DFT results

| crystal | method | DOS near EF (about ±0.2 eV) [states/eV per atom] |
|---|---|---|
| C40 VSi2 | OFR2 | 0.567 |